Calculated properties

When the reaction O-H* + Ru(PhEt)(Et-chd) → O-Ru(Et-chd)(PhEt·H)* (Ru(PhEt)(Et-chd) = (1-ethyl-1,4-cyclohexadiene)(ethylbenzene)ruthenium) on amorphous TiO2 with 4.1 OH per nm² (1.46 nm² cell) is calculated with r2SCAN+rVV10 (remark: one patch of a glass that a learned potential made; the saddle covers only part of the step), the dTS(H–C) of the bond formed in the reaction is 1.14 Å, the dTS(Ru–O) of the bond formed in the reaction is 3.32 Å, the dTS(O–H) of the bond cleaved in the reaction is 1.87 Å and the lower bound on ν_imag of the transition state is 89 1/cm.